Computed values

MoReS2Te2 in Imm2; LAK; N(E) within ~0.4 eV of EF: 0.389 states/eV per atom